{"formula": "zinc-blende ZnS", "case": "-2.4% axial strain in the [110] direction", "xc": "PBE", "calculated Eg [eV]": 1.9, "measured": "unstrained ZnS (cubic, F-43m): band gap = 3.8 eV (single crystal)"}